First-principles data

crystal & system & method & remark & result \\
\hline
amorphous SiO₂ with 4.1 OH/nm² & reaction O-H* + Ru(acac)2(CO)2 → O-Ru(acac)(CO)2* + Hacac (Ru(acac)2(CO)2 = bis(acetylacetonato)dicarbonylruthenium) at a full inhibitor layer of acetic acid (bound by AcOH + OH* → C2H3O2* + H2O; 3.4 per nm²), supercell area of 1.45 nm² & r2SCAN+rVV10 & not checked against measurements; from a constrained structure, not a true saddle; one patch of a glass that a learned potential made; other bonds change too; the slab has a lower form & transition-state energy referenced to the reactants at infinite separation 1.22 eV; inhibitor-induced shift in transition-state energy (inhibited minus uninhibited surface, each at its best site) 1.43 eV \\
amorphous Al2O3 with 7.2 OH per nm² & reaction O-H* + Mo(NtBu)2(NMe2)2 → O-Mo(NtBu)2(NMe2)* + HNMe2 (Mo(NtBu)2(NMe2)2 = bis(tert-butylimido)bis(dimethylamido)molybdenum) at a full inhibitor layer of bis(dimethylamino)dimethylsilane (bound by SiMe2(NMe2)2 + H* → SiC4H12N* + C2H7N; 1.8 per nm²), less one molecule per cell,, 1.11 nm² cell & rev-vdW-DF2//r2SCAN+rVV10 & not checked against measurements; one patch of a glass that a learned potential made; the slab has a lower form; the top may be a constrained point on the way into the layer & transition-state energy referenced to the reactants at infinite separation -0.31 eV; inhibitor-induced shift in transition-state energy (inhibited minus uninhibited surface, each at its best site) 0.58 eV \\
clean W(110) & reaction Mo(MeCp)(CO)2(NO) → O* + C8H7MoNO2* (Mo(MeCp)(CO)2(NO) = dicarbonyl(methylcyclopentadienyl)(nitrosyl)molybdenum) at a full inhibitor layer of acetic acid (bound by AcOH → C2H3O2* + ½ H2; 7.4 per nm²), supercell area of 1.48 nm² & rev-vdW-DF2//r2SCAN+rVV10 & not checked against measurements; from a constrained structure, not a true saddle; the inhibitors move aside, over an unknown barrier & transition-state energy referenced to the reactants at infinite separation 3.90 eV; reaction barrier from the adsorbed state 4.32 eV \\
clean Ru(0001) & reaction RuCp2 → C10H9Ru* + H* (by C-H scission; RuCp2 = bis(cyclopentadienyl)ruthenium) at a full inhibitor layer of aniline (bound by aniline → C6H6N* + ½ H2; 1.9 per nm²), supercell area of 1.57 nm² & rev-vdW-DF2//r2SCAN+rVV10 & not checked against measurements & transition-state energy referenced to the reactants at infinite separation -0.23 eV; reaction barrier from the adsorbed state 0.53 eV; inhibitor-induced shift in transition-state energy (inhibited minus uninhibited surface, each at its best site) 1.49 eV; adsorbed-product state energy with respect to the isolated reactants -0.97 eV \\
amorphous HfO2 with 6.7 OH per nm² & reaction O-H* + HfCl4 → O-HfCl3* + HCl at a full inhibitor layer of trimethoxy(phenyl)silane (bound by SiPh(OMe)3 + H* → SiC8H11O2* + CH4O; 2.5 per nm²), less one molecule per cell,, 1.19 nm² cell & HSE06-D3(BJ)//r2SCAN+rVV10 & not checked against measurements; one patch of a glass that a learned potential made; the reference layer relaxed to a lower form & transition-state energy referenced to the reactants at infinite separation -0.84 eV; reaction barrier from the adsorbed state 1.77 eV; inhibitor-induced shift in transition-state energy (inhibited minus uninhibited surface, each at its best site) 0.93 eV; adsorbed-product state energy with respect to the isolated reactants -1.93 eV; ΔEr for non-interacting reactants going to non-interacting products -1.49 eV \\
amorphous Si₃N₄, surface groups: 4.3 NH₂/nm² + 4.3 NH/nm² & reaction N-[C2H6ClSi]* + MoCl5 → N-MoCl4* + [C2H6ClSi]Cl at a full inhibitor layer of dichlorodimethylsilane (bound by SiMe2Cl2 + H* → SiC2H6Cl* + HCl; 2.6 per nm²), supercell area of 1.16 nm² & r2SCAN+rVV10 & not checked against measurements; from a constrained structure, not a true saddle; its edge-sharing tetrahedra may be unusually reactive; one patch of a glass that a learned potential made; the slab has a lower form & transition-state energy referenced to the reactants at infinite separation 3.02 eV \\
amorphous Ta₂O₅ with 4.7 OH/nm² & reaction O-[C5H13O2Si]* + Ru(EtCp)2 → O-Ru(EtCp)* + [C5H13O2Si]EtCp (Ru(EtCp)2 = bis(ethylcyclopentadienyl)ruthenium) at a full inhibitor layer of trimethoxy(propyl)silane (bound by Si(nPr)(OMe)3 + H* → SiC5H13O2* + CH4O; 1.6 per nm²), supercell area of 1.27 nm² & HSE06-D3(BJ)//r2SCAN+rVV10 & not checked against measurements; a higher saddle may lie on the way; from a constrained structure, not a true saddle; one patch of a glass that a learned potential made; the products lie above the transition state; the slab has a lower form & transition-state energy referenced to the reactants at infinite separation 3.64 eV \\
clean TiN(100) & reaction MoF6 → MoF6* (between the inhibitors) at a full inhibitor layer of butanethiol (bound by BuSH → C4H9S* + ½ H2; 5.6 per nm²), less one molecule per cell,, supercell area of 1.78 nm² & optB88-vdW//r2SCAN+rVV10 & not checked against measurements; the inhibitors move aside, over an unknown barrier; the reference layer relaxed to a lower form; the top may be a constrained point on the way into the layer & transition-state energy referenced to the reactants at infinite separation -0.96 eV \\
hydroxylated monoclinic ZrO₂(1̄11) with 4.5 bridging OH nm⁻² & reaction [C4H8O]H* + Ru(EtCp)2 → [C4H8O]Ru(EtCp)* + EtCpH (Ru(EtCp)2 = bis(ethylcyclopentadienyl)ruthenium) at a full inhibitor layer of butanal (bound by butanal + H* → C4H9O*; 3.0 per nm²), less one molecule per cell,, supercell area of 1.33 nm² & rev-vdW-DF2//r2SCAN+rVV10 & not checked against measurements; an unconfirmed saddle & transition-state energy referenced to the reactants at infinite separation 1.72 eV; reaction barrier from the adsorbed state 2.67 eV \\